[r2SCAN+rVV10] hydroxylated monoclinic HfO2(-111), with 2.3 terminal OH and 2.3 bridging OH per nm², band of the Hf-O stretch of O bonded to C and Hf (mixed with the antisymmetric Hf-O stretch of O bonded to C and two Hf; one mode per cell) at the reacting site after the step O-H* + Hf(OMe)4 → O-Hf(OMe)3* + MeOH, 1.3 nm² cell (remark: such values missed their lab check in r2SCAN+rVV10; the product may have lower forms): harmonic wavenumber = 488 cm-1, harmonic wavenumber with D in place of H = 471 cm-1
[r2SCAN+rVV10] Si(100)-(2×1), with one H on each dimer atom, band of the antisymmetric C-H stretch of CH3 bonded to N (the higher in wavenumber of 2 such; 3 modes per cell) at the reacting site after the step Si-H* + HfCp(NMe2)3 → Si-Hf(C5H5)(NMe2)2* + HNMe2, 1.2 nm² cell (remark: the product may have lower forms): harmonic wavenumber (intensity-weighted mean) = 3079 cm-1, anharmonic wavenumber (Morse estimate) = 2945 cm-1, harmonic wavenumber with D in place of H = 2278 cm-1
[ωB97X-D3(BJ)] gaseous HCO⁻, singlet, anion of: formyl radical: harmonic wavenumber (mode 1 of 3 in ascending order) = 1311 cm-1, harmonic wavenumber (mode 2 of 3 in ascending order) = 1436 cm-1, harmonic wavenumber (mode 3 of 3 in ascending order) = 1845 cm-1
[ωB97X-D3(BJ)] gaseous O2CH⁺, singlet, rearranged, cation of: the neutral radical of the formato ligand: harmonic wavenumber (mode 1 of 6 in ascending order) = 552 cm-1, harmonic wavenumber (mode 2 of 6 in ascending order) = 609 cm-1, harmonic wavenumber (mode 3 of 6 in ascending order) = 1028 cm-1, harmonic wavenumber (mode 4 of 6 in ascending order) = 1282 cm-1, harmonic wavenumber (mode 5 of 6 in ascending order) = 2501 cm-1, harmonic wavenumber (mode 6 of 6 in ascending order) = 3560 cm-1
[HSE06 at r2SCAN's lattice] C (Fd-3m), Be on C's site next to interstitial H, charge -1, Cs symmetry, local vibrational mode: the highest of 3: harmonic wavenumber = 2866 cm-1
[rev-vdW-DF2] amorphous Ta₂O₅ slab bearing 4.7 OH per square nanometer of surface, band of the O-H stretch of OH bonded to two Ta (the lower in wavenumber of 2 such; one mode per cell), computational cell 1.3 nm² in area (remark: such values missed their lab check in r2SCAN+rVV10; one small patch, and a learned potential made the glass): harmonic wavenumber = 3612 cm-1
[PBEsol] Ge(100)-(2×1) with coadsorbed OH and H (one pair per dimer, all OH along one edge of the dimer row), band of the bend of OH bonded to Ge (4 modes per cell), computational cell 1.3 nm² in area: harmonic wavenumber (intensity-weighted mean) = 922 cm-1
[rev-vdW-DF2] β-Si₃N₄(0001) functionalized with NH₂ at 6.0/nm² and NH at 6.0/nm², band of the symmetric N-H stretch of hydrogen-bonded NH2 bonded to Si (one mode per cell) at the reacting site after the step N-H* + MoCl5 → N-MoCl4* + HCl, computational cell 1.5 nm² in area (remark: such values missed their lab check in r2SCAN+rVV10; the product may have lower forms): harmonic wavenumber = 3353 cm-1